ZrIr5P (P4/mmm, No. 123), neutral Ir antisite on the Zr site (IrZr), 28-atom host supercell / HSE06 / mean density of states in a window of roughly ±0.4 eV centred on EF: 0.432 states/eV per atom
ZnAl5S8 (F-43m), Se substituting for S (next to 3 Al and 1 Zn), 1 in 32 / PET-MAD-S 1.6 (machine-learned potential) / ΔE_sub: 0.6 eV
Rb2AsH (Cmcm, No. 63), Sr replacing Rb (SrRb), 1-in-16 replacement / PBEsol (remark: doubtful: the moment doesn't fit the electron count, so bands are partly filled on this k-mesh) / net spin magnetisation per cell: 0.750 Bohr magnetons / maximum spin magnetic moment on a single atom: 0.016 Bohr magnetons
Ag11CuSn3Sb (Pmm2), Cd substituting for Ag (site 6 of 6), 1 in 22 / optB88-vdW / mean density of states in a window of roughly ±0.4 eV centred on EF: 0.260 states/eV per atom
Mg5Rh6Cu (Immm) / WC / mean density of states in a window of roughly ±0.4 eV centred on EF: 0.904 states/eV per atom
TaCuZn2 (Cmmm, No. 65) / r2SCAN / mean density of states in a window of roughly ±0.4 eV centred on EF: 0.356 states/eV per atom / isotropic shear modulus μ (Hill approximation): 67.54 GPa / Hill-averaged Young's modulus: 176.5 GPa / Voigt-Reuss-Hill Poisson ratio ν_VRH: 0.307 / longitudinal wave speed cL in a polycrystal: 4.684 km s⁻¹ / S-wave velocity of the polycrystalline material: 2.472 km s⁻¹
LaIrAl (Pnma, No. 62) / optPBE-vdW / mean density of states in a window of roughly ±0.4 eV centred on EF: 0.610 states/eV per atom
Nb2IrRh (P4/mmm), neutral H interstitial, 32-atom cell / mTASK / mean density of states in a window of roughly ±0.4 eV centred on EF: 0.694 states/eV per atom
Th5Pb4 (P63/mcm), As substituting for Pb (9-fold site), 1 in 16 / r2SCAN / mean density of states in a window of roughly ±0.4 eV centred on EF: 0.751 states/eV per atom
ScMnRuSi2 (100) surface (I-4m2, No. 119), 5.8 Å thin film / HSE06 (remark: doubtful: it includes the strain energy of another functional's geometry) / surface energy per unit area: 2.1 J/m^2
Ni2AuIn (Fm-3m, No. 225) / TPSS / reflectance (589 nm): 46.34 % / real part of the complex refractive index at 589 nm: 2.266 / extinction coefficient at 589 nm: 2.495 / real part of the complex refractive index at 193 nm: 1.365 / extinction coefficient at 193 nm: 2.022
CaSb2F12, neutral F monovacancy (VF) (site 1 of 6) in a sheet, 30-atom host supercell / SOGGA (remark: doubtful) / ionisation energy: 7.8 eV
TaMoSi (P-62m, No. 189), Mn replacing Mo (MnMo), 1-in-9 replacement / r2SCAN-L / mean density of states in a window of roughly ±0.4 eV centred on EF: 0.355 states/eV per atom
ε-Fe5Al8, Au replacing Al (AuAl) (12-fold site), 1-in-16 replacement / SevenNet-0 (machine-learned potential) / ΔE_sub: 0.2 eV
Ni4ZnO5 (C2/m, No. 12), neutral O monovacancy (VO) (next to 4 Ni and 2 Zn), 30-atom host supercell / AK13 (remark: not the ground state) / net spin magnetisation per cell: 22 Bohr magnetons / maximum spin magnetic moment on a single atom: 1.671 Bohr magnetons
Sr2ZnGeN (010) surface (P21/m, No. 11), 7.5 Å thin film / HISS (remark: doubtful) / theoretical direct gap Eg,dir: 0.303 eV
Y5Sc3As2P6 (R-3m, No. 166) / LDA (remark: doubtful: it includes the strain energy of another functional's geometry) / formation enthalpy: -1.6 eV atom⁻¹
Pb3Sn2Se4Te (11-20) surface (R3m, No. 160), 4.3 Å thin film / r2SCAN / theoretical band gap: 1.5 eV
Sc2MoMn (110) surface (P4mm, No. 99), 8.5 Å thin film / HISS / work function φ: 3.7 eV
BaMg6Sn2 (P4/mmm, No. 123), Ag replacing Mg (AgMg) (14-fold site), 1-in-24 replacement / HSE06 / mean density of states in a window of roughly ±0.4 eV centred on EF: 0.283 states/eV per atom
SrCa2Ir (Cmcm, No. 63) / r2SCAN / mean density of states in a window of roughly ±0.2 eV centred on EF: 0.539 states/eV per atom
BaPd2Ga (Pmmn), (010) surface, 13.9 Å film / SevenNet-l3i5 (machine-learned potential) / surface energy per unit area: 0.9 J/m^2
Ag2SiSeTe2 (010) surface (Cmc21, No. 36), 11.1 Å thin film / PBEsol / electron affinity χ: 4.4 eV
Ca3Ga2P4 (C2/c) / PBEsol / theoretical largest Eg near the Fermi energy: 0.843 eV / theoretical occupied-unoccupied gap: 0.843 eV
ZrMoSi (Pnma), (010) surface, 3.5 Å film / PBEsol / mean density of states in a window of roughly ±0.2 eV centred on EF: 0.817 states/eV per atom
In2Al4N3P3 (P1), Sn substituting for In (site 1 of 2), 1 in 4 / r2SCAN / lattice parameter along the a axis: 3.553 Å / length of lattice vector b: 6.078 Å / c-axis lattice parameter: 9.430 Å / average distance from the dopant site to its 4 nearest neighbors: 2.332 Å / volume change per atom: 0.684 %
γ-Ge3N4 (Fd-3m) / PET-MAD-S 1.6 (machine-learned potential) / bulk modulus B: 234 GPa; vs expt.: bulk modulus 295 GPa (γ, spinel, equation of state)
LaNiSiN (P4/nmm, No. 129), P replacing N (PN), 1-in-8 replacement / r2SCAN / ΔE_sub: 1.6 eV
Co2PtNi2Al3 (Cmmm, No. 65), neutral Al monovacancy (VAl) (14-fold site), 32-atom host supercell / HISS / mean density of states in a window of roughly ±0.4 eV centred on EF: 0.315 states/eV per atom
Nb2Ti3C5 (100) surface (C2/m, No. 12), 8.9 Å thin film / r2SCAN / mean nearest-neighbour (NN) spacing: 2.069 Å / distance between the top and bottom atomic planes of the slab: 7.691 Å / minimum atomic pair distance r_min: 1.995 Å
Mo3WRh8 (Cm, No. 8) / SevenNet-0 (machine-learned potential) / maximum zone-centre phonon frequency ω_max of the modelled cell: 212.2 cm-1 / E_mix (ref. MoRh2 and WRh2, both Cmcm): 1.482 meV/atom
Pd3In (Fmmm, No. 69) / r2SCAN / Debye temperature (elastic): 277.9 K